DFT results

formula  symmetry  system  functional  remark  substitution energy [eV]
V5B2Ge  Fmmm  Ga substituting for Ge, 1 in 4  BLYP  doubtful: it includes the strain energy of another functional's geometry  0.67
MgC2  P42/mnm  In substituting for Mg, 1 in 16  MACE-MPA-0 (machine-learned potential)  doubtful: the cell's symmetry or starting geometry may have kept it from a lower structure  2.30
GaAg2CaS4  I-42m  P atom occupying a S lattice site, 1 in 16  hybrid DFT (HSE06)  -  1.74
MoTi2C2Si  P63mc  Zr atom occupying a Ti lattice site (3-fold site), 1 in 16  TM  doubtful: it includes the strain energy of another functional's geometry  0.32
Al3RhHf2  R-3m  Ni atom occupying a Rh lattice site, 1 in 4  WC  doubtful: it includes the strain energy of another functional's geometry  0.81
Y3Mg8Ca  P3m1  Ti atom occupying an Y lattice site (next to 3 Ca, 12 Mg and 1 Y), 1 in 9  optB88-vdW  doubtful: it includes the strain energy of another functional's geometry  1.77
ordered Hg0.4Zn0.6S0.6Se0.4  R3m  Br atom occupying a Se lattice site (site 1 of 2), 1 in 8  DFT (r2SCAN)  -  0.39
Y8CN3  R-3m  Hf substituting for Y (next to 3 N), 1 in 32  DFT (r2SCAN)  -  0.48
Na2UO4  Pbam  Sr substituting for Na, 1 in 8  OFR2  -  -2.15
Ga5Mg2  I4/mmm  In atom occupying a Mg lattice site, 1 in 12  DFT (LDA)  doubtful: it includes the strain energy of another functional's geometry  0.83
ZrMnCuS4  Imma  As atom occupying a S lattice site (next to 1 Cu, 1 Mn and 2 Zr), 1 in 16  DFT-PBEsol  -  1.75
AlFrGe  P4/nmm  As atom occupying a Ge lattice site, 1 in 8  DFT (r2SCAN)  -  -0.94
orthorhombic SiS2  -  Cu atom occupying a Si lattice site, 1 in 12  HSE06+D3(BJ)  doubtful: it includes the strain energy of another functional's geometry  4.88
In3O4  I41/amd  Sn atom occupying an In lattice site (4-fold site), 1 in 12  DFT-PBEsol  -  0.17
In3Ga3Al2Sb8  Cm  Ge substituting for Ga (site 1 of 3), 1 in 9  r2SCAN+rVV10+SOC  doubtful: it includes the strain energy of another functional's geometry  1.03
Cs2Mn3Se4  Ibam  Fe substituting for Mn (site 1 of 2), 1 in 12  DFT-PBEsol  not the ground state; doubtful: it relaxed to a cell whose proportions differ from the given one's by over 8%  0.68
TeSe2  -  Cl atom occupying a Se lattice site in a sheet, 1 in 24  hybrid DFT (HSE06)  doubtful: it includes the strain energy of another functional's geometry  -0.09
Cu3AsS4  P-43m  Cd atom occupying a Cu lattice site, 1 in 12  DFT (r2SCAN)  -  -0.17
Cd2MgTe3  Cc  Pb atom occupying a Cd lattice site (site 2 of 2), 1 in 12  DFT (LDA)  doubtful: it includes the strain energy of another functional's geometry  0.85
FeIr3  P4/mmm  Pb substituting for Ir (site 2 of 2), 1 in 24  hybrid DFT (HSE06)  doubtful: it includes the strain energy of another functional's geometry  1.14
Ga2S3  -  Zn atom occupying a Ga lattice site (6-fold site) in a sheet, 1 in 16  DFT (r2SCAN)  -  1.31
Si7C2Ge5  C2  Sn substituting for Si (site 4 of 4), 1 in 21  MS0  doubtful: it includes the strain energy of another functional's geometry  0.63
AuI  Cmme  Te atom occupying an I lattice site, 1 in 16  r2SCAN+rVV10  doubtful: it includes the strain energy of another functional's geometry  1.10
Ga3P2As  P3m1  Ge atom occupying a Ga lattice site (site 4 of 6), 1 in 18  r2SCAN+D3(BJ)  -  1.80